Computed values

crystal, case, method, remark, result
heterobilayer with ZrS₂ on top of polar CuGaP₂Se₆, "√3×√3-on-1×1 heterostructure, rotation angle θ = 30°, misfit strain in the polar layer, which is polarized toward the ZrS₂ on its Cu-containing side", optB86b-vdW, not checked against measurements; sensitive to the choice of valence shells, interlayer binding energy 22.78 meV/Å²; interlayer spacing between the facing atomic planes 3.060 Å
bilayer of H-MoSeTe (Se-Mo-Te from the bottom) on H-MoSeTe (Te-Mo-Se from the bottom) sliding from AbA BaB to AbA CbC stacking, "anion positions in capital letters, lowest atomic plane first", DFT-LDA, not checked against measurements; the LDA lacks long-range dispersion, interlayer binding energy (in AbA BaB stacking) 14.13 meV/Å²